Simulation summary

YRuRh in Imma / hybrid DFT (HSE06) / computed electronic band gap 0.0 eV
Ba2GaGeAs in Pmmn / r2SCAN+rVV10 / plasma energy 0.73 eV / Fermi velocity v_F (rms) 3.06 ×10⁵ m/s / ρ_0λ product 310 ×10⁻¹⁶ Ω m² / smallest intraband plasma frequency 0.33 eV / maximum plasma energy ħω_p 0.97 eV / ρλ along the most favorable axis 183 ×10⁻¹⁶ Ω m²
C15 CaPd2 in Fd-3m / DFT (r2SCAN) / 450 nm reflectance 47 % / 550 nm reflectance 57 % / 633 nm reflectance 64 % / 650 nm reflectance 65 %
Au5Sb3 in P4/mmm / DFT (r2SCAN) / interband imaginary permittivity ε″ at 0.5 eV 135 / interband imaginary permittivity ε″ at 0.75 eV 99 / interband imaginary permittivity ε″ at 1 eV 71 / interband imaginary permittivity ε″ at 1.25 eV 54 / interband imaginary permittivity ε″ at 1.5 eV 33 / interband imaginary permittivity ε″ at 2 eV 19
HfZr2Ni4Sb4 in I-42m / DFT (r2SCAN) / energy separation ΔE to the next valence band 0.00 eV
CaIrO3 in P6322 / DFT (r2SCAN) / cohesive energy with SOC 5.24 eV/atom
Li4Y3ScS8 in R-3m / DFT (r2SCAN) / n-type DOS effective mass 0.65 m₀ / N_c at 300 K 1.3e+19 per cm³ / energy of the next conduction band above the lowest one 0.07 eV / hole eff. mass 0.96 m₀ / valence-band density-of-states effective mass 2.8 m₀ / valence band effective density of states N_v at 300 K 1.2e+20 per cm³
RbTl2TaF8 in P2/m / DFT (r2SCAN) / n-type DOS effective mass 1.3 m₀ / N_c at 300 K 3.7e+19 per cm³ / energy of the next conduction band above the lowest one 0.16 eV / hole eff. mass 2.6 m₀ / valence-band density-of-states effective mass 3.7 m₀ / valence band effective density of states N_v at 300 K 1.8e+20 per cm³
Na2InVF6 in P1 / r2SCAN+U / formation energy per atom -2.8 eV/atom
Li2Pt3B in P4332 / DFT (r2SCAN) / V_zz at the Li nucleus -0.10 ×10²¹ V/m² / η_Q(Li) 0.00 / Li quadrupolar coupling magnitude 0.096 MHz / maximum lithium nuclear quadrupole resonance (NQR) frequency 0.048 MHz / V_zz at the B nucleus -0.76 ×10²¹ V/m² / η_Q(B) 0.00
Pd2CuAl in I4/mmm / DFT (r2SCAN) / elastic shear modulus 65.0 GPa / Young's modulus 174 GPa / Poisson ratio (ν) 0.34 / density 9.28 g cm⁻³ / bulk modulus 177 GPa / elastic anisotropy index Aᵁ 1.4
CoPdSe4 in P2/m / r2SCAN+rVV10 / Co 3d PDOS at E_F (states/eV/Co atom) 0.34 / Pd 4d PDOS at E_F (states/eV/Pd atom) 0.13 / Se 4p PDOS at E_F (states/eV/Se atom) 0.26